Computed values

Compound & Space group & Functional & Calculated bandgap energy [eV] & experimental value \\
\hline
Bi4Pd3Ce3 & No. 220 & vdW-DF2 & 0.00 & - \\
skutterudite Fe4CeP12 & - & HSE06+D3 & 0.00 & optical gap = 0.23 eV (filled skutterudite, optical) \\